Computed values

| Crystal | Symmetry | System | Theory | Result | experiment |
|---|---|---|---|---|---|
| CdZn31O16Se16 | C2 | - | r2SCANh | calculated band gap with spin-orbit coupling 1.72 eV; density 5.76 g/cm³; energy above competing phases 114 meV/atom | - |
| Mg2HfS4 | Cmmm | no spin | r²SCAN | volume 20.3 Å³ per atom | - |
| bowieite (Rh2S3) | - | - | r²SCAN | bulk modulus 161 GPa | - |
| SnBi | Fm-3m | (1 0 0)-oriented surface | r²SCAN | work function 4.16 eV | - |
| In2SiS3 | P-1 | (1 0 0)-oriented surface | r2SCAN+rVV10 | surface energy 0.25 J/m² | - |
| Sr4SeS3 | C2/m | (101) surface | r2SCAN+rVV10 | surface energy 0.55 J/m² | - |
| gunningite (ZnSO4·H2O) | - | (0 1 1)-oriented surface | r2SCAN+rVV10 | semilocal electron affinity 2.79 eV; semilocal ionisation energy 8.05 eV | - |
| Hg3Cd8MnTe12 | P1 | - | r2SCAN+rVV10 | bulk modulus 43 GPa | - |
| SrY2Se4 | Pnma | - | HSE | calculated band gap 2.21 eV | - |
| linnaeite (Co3S4) | - | - | r²SCAN | formation energy -0.54 eV per atom | formation enthalpy = -359 kJ/mol, or -0.5315 eV/atom (cubic, 298 K) |
| BiIn24Al7N32 | P1 | - | r²SCAN | electronic permittivity by r2SCAN 6.88 | - |
| TlGaTe2 | I4/mcm | (110) surface | r²SCAN | ionization energy 4.60 eV | - |
| TbAlGe2O7 | P21/c | face: (0 1 1) | a learned potential, on slabs that it relaxed and DFT didn't | mean surface energy of the equilibrium shape, from slabs that a learned potential relaxed and DFT didn't 1.41 J/m²; share of the equilibrium shape on its main form of face, from slabs that a learned potential relaxed and DFT didn't 15 %; flatness of the equilibrium shape, from slabs that a learned potential relaxed and DFT didn't 1.08; elongation of the equilibrium shape, from slabs that a learned potential relaxed and DFT didn't 1.265; sphericity of the equilibrium shape, from slabs that a learned potential relaxed and DFT didn't 0.92; share of the equilibrium shape on {011}, from slabs that a learned potential relaxed and DFT didn't 0.00 % | - |
| La2ZnSnO6 | P21/c | (0 1 0)-oriented surface | r²SCAN | surface energy 1.20 J/m² | - |
| LuInO3 | P63cm | - | a fit to the RPA's screening (on r2SCAN's bands) | inverse range of the screening 1.41 Å⁻¹ | - |
| Pt8Al | I4/mmm | - | r²SCAN | shear modulus 77 GPa; Young's modulus 210 GPa | - |